- monoclinic AuAgLu2O4 in P2/m, no spin: r2SCAN+rVV10 density 9.68 g/cm³, cohesive energy 5.92 eV/atom